Q: What does r²SCAN+rVV10 give for the reaction Hf(NMe2)4 → C8H23HfN4* + H* (by C-H scission, on the surface's metal atoms; Hf(NMe2)4 = tetrakis(dimethylamido)hafnium) on (2×1) oxygen-covered W(110) surface (½ ML in threefold sites) (1.13 nm² cell) (remark: this method missed its lab check on barriers; the adsorbed molecule has a nearly broken bond)?
A: The activation energy from the adsorbed state is 0.66 eV.

Q: What does HSE give for the vacancy-indium pair (V(Ga)–In(Ga)) in β-Ga2O3 (in its lowest form at each charge) (remark: the supercell may bias an open shell's anisotropy; not checked against measurements)?
A: The formation energy relative to the unstrained crystal at -1.5% hydrostatic volume strain, charge -1, Fermi energy at the valence band edge is 98 meV, the formation energy relative to the unstrained crystal at +1.5% hydrostatic volume strain, charge -1, Fermi energy at the valence band edge is -111 meV, the strain-induced shift in formation energy under -2% in-plane biaxial strain on (001), q = -1, EF = E_VBM is 4 meV, the strain-induced shift in formation energy under +2% in-plane biaxial strain on (001), q = -1, EF = E_VBM is -116 meV, the change in defect formation energy at -1% strain under uniaxial stress along [100], charge state -1, Fermi level at the VBM is 33 meV and the change in defect formation energy at +1% strain under uniaxial stress along [100], charge state -1, Fermi level at the VBM is -32 meV.

Q: What does r²SCAN give for O at the Σ17 (530)[001] symmetric tilt grain boundary in bcc Mo (most stable site, one solute atom per 0.87 nm²)?
A: The nearest Mo neighbour distance from the O solute is 2.01 Å, the Bader charge of the O solute is -1.24 e and the site volume of the O solute from Voronoi tessellation is 11.0 Å^3.

Q: What does harmonic transition-state theory on r²SCAN+rVV10//rev-vdW-DF2 give for the reaction RuCp2* → Ru(Cp)* + (Cp)* on Ru(0001) precovered with 5.0 O per nm² (1.59 nm² cell) (remark: the same calculation in rev-vdW-DF2 missed its lab check on clean surfaces' barriers; DFT didn't follow the whole path; may be too fast, as any rise to the separated fragments isn't counted)?
A: The log10 of the forward rate constant in s⁻¹ at 200 °C is -2.3, the log10 of the forward rate constant in s⁻¹ at 300 °C is 0.2, the log10 of the forward rate constant in s⁻¹ at 400 °C is 2.0 and the decadic logarithm of the reactive sticking coefficient at 300 °C in the absence of blocking by the layer is -4.9.

Q: What does scalar-relativistic MP2 give for an isolated pair of neutral Ne and In atoms (lowest electronic state found, relative to the separate atoms) (remark: not checked against measurements)?
A: The interatomic potential at 0.2 Å is 9002.8 eV, the interatomic potential at 0.25 Å is 5537.5 eV, the interatomic potential at 0.3 Å is 3638.8 eV, the interatomic potential at 0.35 Å is 2532.9 eV, the interatomic potential at 0.4 Å is 1825.4 eV and the interatomic potential at 0.45 Å is 1327.1 eV.

Q: What does rev-vdW-DF2 give for the surface reaction CH2C_ads → CHC_ads + H_ads on single-crystal Co(0001) (remark: not checked against measurements)?
A: The energy change of the surface reaction, each species adsorbed on its own is -0.21 eV.

Q: What does r²SCAN give for tungsten on the zirconium site in tetragonal ZrO2 (#137)?
A: The W–O nearest-neighbour bond length for charge -4 is 1.93 Å and the W off-site displacement, q = -4 is 0.66 Å.

Q: What does ωB97M-V//ωB97X-D3(BJ) give for gaseous Se(OH)(OiPr) (name: hydroxo(isopropoxo)selenium) (remark: not checked against measurements; spin-contaminated)?
A: The vertical electron detachment energy of the anion is 2.81 eV.

Task: estimate the LAK + Landauer transport result for the asymmetric 52.2° grain boundary (5 -11 3)/(-5 -9 7) (Σ31) in CsCl-type NiAl (remark: the same calculation in r2SCAN missed its lab check on pure metals' clean boundaries; may depend on the cell's size; a form of nearly equal energy has another resistance).
Answer: Sharvin-corrected specific resistance 0.731 fΩ m², mean electron reflectance with the (5 -11 3) grain as the incident side 42.2 %, mean electron reflectance with the (-5 -9 7) grain as the incident side 44.4 % and ballistic Landauer conductance per unit area 0.5920 ×10¹⁵ S/m²

Task: estimate the r²SCAN result for an O atom (bonded to 4 Zn; 3.93 Å from the defect) at interstitial H (charge +1; as a hydroxyl; nearest metals Zn at 2.5 Å, Zn at 2.5 Å, Zn at 2.6 Å, Zn at 2.7 Å and Zn at 2.8 Å) in amorphous indium zinc oxide with an atomic In:Zn ratio of 1:5 (remark: such values missed their lab check; a learned potential made the glass; includes a lasting rearrangement of the glass).
Answer: C_Q(¹⁷O) 2.48 MHz and asymmetry ηQ of the quadrupole coupling tensor 0.47

Q: What does optB88-vdW//rev-vdW-DF2 give for the reaction Mo(N(CH3)2)4* → Mo(N(CH3)2)3* + N(CH3)2* on Si-terminated tetragonal MoSi2(112) precovered with 6.1 Cl per nm² (1.65 nm² cell) (remark: the same calculation in rev-vdW-DF2 missed its lab check on clean surfaces' barriers; the surface itself rearranges; the layer rearranges into a higher form than its reference, and a lower one may exist; the search may have missed a lower arrangement of the layer; may include a further rebuilding of the surface; the clean surface's value is doubtful; it binds differently on the clean surface)?
A: The coverage-induced shift of the transition-state energy from its clean-surface value, both relative to the gas phase is 1.25 eV.

Q: What does r²SCAN with HSE06 band edges give for sodium on the indium site in rhombohedral GaInZnO4 (#160) (remark: a further charge may be stable)?
A: The q_max (stable charge states) is 0.00 e and the minimum stable charge q_min is -2 e.

Q: What does PBE0-D3(BJ)//ωB97X-D3(BJ) give for the gas-phase ligand exchange Pt(MeCp)(CH3)3 + AlH(CH3)2 → PtH(MeCp)(CH3)2 + Al(CH3)3 (remark: not checked against measurements)?
A: The H(TS) − ΣH(isolated starting reactants) at 298 K for step 1 of 2 on the singlet path is 23.6 kJ/mol.

Q: What does r²SCAN+rVV10 give for CO adsorbed on hydroxylated monoclinic HfO2(-111), with 2.3 terminal OH and 2.3 bridging OH per nm² (coverage 0.76 per nm², intact) (remark: not checked against measurements)?
A: The adsorption energy, negative when adsorption is favourable is -0.63 eV.

Q: What does B3LYP-D4/C-PCM give for the second transition state in the aqueous cleavage of the Si-O bond of Si(CH3)2(CH2OC(O)(C(CH3)(=CH2)))-OCH2CH3 by OH⁻ (3 further explicit waters, etchant at 1 mol/L, associative path; at this point: Si-O breaks)?
A: The distance between the central Si and the leaving O is 2.506 Å and the imaginary-mode frequency νi (magnitude) is 70 cm^-1.

Q: What does CCSD(T)//ωB97X-D3(BJ) give for dissociative electron capture by gaseous WO(OH)2 to give W(OH)2⁻ and atomic oxygen (remark: not checked against measurements)?
A: The 0 K thermochemical threshold energy is 7.10 eV.